Computed values

1. GdBO$_{3}$ (Pnma), U: 5, valence: 3: r2SCAN+U, with Gd³⁺ and U = 5 eV highest filled 4f level in r2SCAN+U -5.3 eV, energy position of the first unoccupied 4f state from r²SCAN+U 6.4 eV